First-principles data

Compound  Space group  Case  measured  Functional  Remark  Result
La3Sb5O12  I-43m  -  -  r²SCAN0  -  computed band gap 5.20 eV
rhombohedral AlGaIn2O6  R3, #146  -  -  SevenNet-0+D3(BJ) (machine-learned potential)  -  GH 71.75 GPa; E_VRH 190.1 GPa; stiffness matrix element C11 305.3 GPa; stiffness matrix element C12 148.5 GPa; stiffness matrix element C13 116.5 GPa; stiffness matrix element C33 264.2 GPa
monoclinic Ta2As3P  Cm, #8  -1% [001] uniaxial strain  -  PBEsol  without LO-TO splitting  highest optical phonon frequency at Γ 351 cm-1
rhombohedral AlInZn3O6  R3m, #160  -0.75% [11-20] uniaxial strain  -  PBE  -  conduction-band effective mass 0.23 m0
SnSi6C7  R3m  +1.5% uniaxial strain along [11-20]  -  PET-MAD-S 1.6 (machine-learned potential)  -  energy relative to the unstrained structure 2.955 meV atom⁻¹; stress along the uniaxial loading direction (positive for tension) 5.664 GPa
monoclinic SnGe2Si2  Cm, #8  -1% isotropic strain within the (100) plane  -  GFN1-xTB (tight binding)  -  energy relative to the unstrained structure 1.986 meV atom⁻¹; direction-averaged in-plane stress σip (positive for tension) -1.307 GPa
rhombohedral GaScN2  R-3m, #166  -  -  PBE  doubtful: it includes the strain energy of another functional's geometry  E_f -0.93 eV per atom
orthorhombic NbZr2N3  Immm, #71  +2.4% isotropic strain within the (001) plane  -  PET-MAD-S 1.6 (machine-learned potential)  -  energy relative to the unstrained structure 14.64 meV atom⁻¹; direction-averaged in-plane stress σip (positive for tension) 8.179 GPa
rutile GeO2  P42/mnm, #136  -  a = 4.394, c = 2.852 Å (rutile), density 6.239 g/cm³ (tetragonal, 298 K)  r²SCAN  -  unit-cell parameter a 4.414 Å; lattice parameter c 2.878 Å; density 6.197 g cm⁻³; average nearest-neighbor distance 1.881 Å; distance from germanium to the closest atom in its first coordination shell 1.881 Å; largest Ge–ligand distance in the first coordination shell 1.909 Å
monoclinic NaKH2S2  Pm, #6  -  -  HSE06@PBE  -  computed direct gap Eg,dir 3.894 eV
tetragonal ZnSn2CaO4  I4mm, #107  -2% isotropic strain within the (001) plane  -  PBE+D3(BJ)  -  V/N 17.3 Å^3/atom
tetragonal Li12TeMoN8  P-4m2, #115  -  -  PET-OMat-S (machine-learned potential)  -  V/N 10.1 Å^3/atom
InTi2C MAX phase  -  external pressure of 6 GPa  -  PW91  -  V/N 14.6 Å^3/atom
Zn4S3Se  P3m1  -  -  RPBE  -  V/N 21.8 Å^3/atom
cubic BaBrI  F-43m, #216  external pressure of 4 GPa  -  PBEsol  -  GH 7.43 GPa; E_VRH 21.04 GPa; stiffness matrix element C11 63.84 GPa; stiffness matrix element C12 30.75 GPa; stiffness matrix element C44 4.05 GPa
trigonal BiGaO4  P3121, #152  -  -  LDA  doubtful  harmonic average of the effective mass of holes over crystal directions 5.072 m0
orthorhombic Zn2MgO3  Cmc21, #36  under biaxial strain of +3% in the (001) plane, other dimensions fixed  -  LDA  -  conduction-band effective mass 0.22 m0
antifluorite Li2S  -  +1.2% isotropic strain within the (110) plane  -  GW (G0W0 from LDA)  -  computed direct gap Eg,dir 5.857 eV
Hf2Y2O7 pyrochlore  -  +1% [001] uniaxial strain  -  SevenNet-0 (machine-learned potential)  -  V/N 13.3 Å^3/atom
rhombohedral HfBaO2F2  R3m, #160  external pressure of 3 GPa  -  HSE06@PBE  -  computed band gap 6.45 eV
hexagonal WTaN2  P-6, #174  at the lattice parameters of TaNbN2  -  rev-vdW-DF2  -  electronic density of states near the Fermi level (within about 0.4 eV) 0.490 states/eV per atom
monoclinic CoZnKF6  C2/m, #12  -  -  PBE+U  -  unit-cell parameter a 12.74 Å; unit cell dimension b 7.200 Å; lattice parameter c 7.444 Å; conventional unit-cell parameter β 125.2 degrees
orthorhombic CoMnF4  Cmm2, #35  +1.6% [010] uniaxial strain  -  PBE  doubtful  harmonic average of the effective mass of holes over crystal directions 6.914 m0
trigonal BiSnInAg9  P3m1, #156  -  -  AM05  -  V/N 18.8 Å^3/atom
tetragonal MnTa4P  P4/mcc, #124  -  -  PBE  -  unit-cell parameter a 6.156 Å; lattice parameter c 5.071 Å
hexagonal In2CuGeO6  P-6m2, #187  +3% isotropic strain within the (11-20) plane  -  PBEsol+D3(BJ)  -  highest spin magnetic moment among all atomic sites 0.582 μB
hexagonal NbHfN2  P-6m2, #187  -  -  PBE  -  unit-cell parameter a 3.053 Å; lattice parameter c 5.561 Å; density 11.08 g cm⁻³; average nearest-neighbor distance 2.233 Å; distance from hafnium to the closest atom in its first coordination shell 2.269 Å; largest Hf–ligand distance in the first coordination shell 2.269 Å
cubic SnC  Fm-3m, #225  -  -  PET-OMAD-S (machine-learned potential)  -  GH 109.9 GPa; E_VRH 265.8 GPa; stiffness matrix element C11 270.7 GPa; stiffness matrix element C12 93.40 GPa; stiffness matrix element C44 126.8 GPa; polycrystalline Poisson's ratio ν (Hill average) 0.209
Mg3Na2P2S  P4/mmm  -2.4% biaxial strain in the (001) plane  -  r²SCAN  -  V/N 18.3 Å^3/atom
Mg3Si2GeN6  P31m  -  -  LAK  -  conduction-band effective mass 0.29 m0
Hf2SnGeO8  Immm  -2.4% biaxial strain in the (001) plane, other dimensions held  -  MACE-MPA-0 (machine-learned potential)  -  energy relative to the unstrained structure 24.76 meV atom⁻¹; direction-averaged in-plane stress σip (positive for tension) -14.74 GPa
rhombohedral Ta2Si3C3Sn2  R3m, #160  -  -  LDA  -  E_f 0.43 eV per atom